Calculated properties

rhombohedral LuRbSe₂ in R-3m by derived from r2SCAN, and from the RPA on the lowest face (on RPBE's orbitals, with r2SCAN's relaxation) → Griffith toughness by the RPA 0.234 MPa √m
RbLaO2 in R-3m by derived from r2SCAN, and from the RPA on the lowest face (on RPBE's orbitals, with r2SCAN's relaxation) → Griffith toughness by the RPA 0.325 MPa √m